First-principles data

With r²SCAN on HSE06 geometries, we obtain for the point defect Irᵢ in GaN (charge 0, spin 1/2, about Cs symmetry, nucleus: Ga with 2 N at 1.85 to 1.88 Å and 1 Ir at 2.21 Å, 2.21 Å from the atom with the most spin) a CQ(⁶⁹Ga) of 118 MHz and a site spin magnetisation (Voronoi-cell integration) of -0.008 electrons. With r²SCAN on HSE06 geometries, we obtain for a Tc atom occupying a Ga lattice site in monoclinic Ga2O3 (charge +1, spin 3/2, on the Ga site with 6 O at a mean 2.00 Å, about Cs symmetry, nucleus: Ga with 6 O at 1.92 to 2.13 Å, 3.1 Å from the atom with the most spin, mean of 2 alike) a CQ(⁶⁹Ga) of 11.1 MHz and a site spin magnetisation (Voronoi-cell integration) of 0.009 electrons.